Simulation summary

compound  symmetry  case  functional  volume [A^3/atom]
WCo₂  #227  moments aligned ferromagnetically  DFT-PBEsol  12